{"formula": "Ni (nickel)", "sg": "Fm-3m, No. 225", "case": "step along [011] on the (100) surface, no reconstruction, monolayer-high, from the (5 -1 1) vicinal surface with 6.1 Å wide terraces", "xc": "DFT (PBEsol)", "reduction in step energy per period due to relaxation [meV]": 37, "broken-bond count per step-edge repeat length (terrace contribution subtracted, neighbour cut-off 2.94 Å)": 1, "translational period parallel to the ledge [angstrom]": 2.45, "h_step [angstrom]": 1.73}